DFT results

At the DFT-PBEsol level, NbWCo3 [Cc] shows a density of states within about 0.2 eV of the Fermi level of 0.839 states/eV per atom. According to DFT-r2SCAN, La12PdAuIn4 [P-62m] has a volume of 32 Å³/atom. At the DFT-HSE06 level, HgBe2SeTe2 [C222] shows a volume of 22 Å³/atom. At the DFT-r2SCAN level, Sr2VNbO6 [C2/m] (spins antiparallel between neighbouring (010) planes) shows a density of states within about 0.4 eV of the Fermi level of 0.270 states/eV per atom.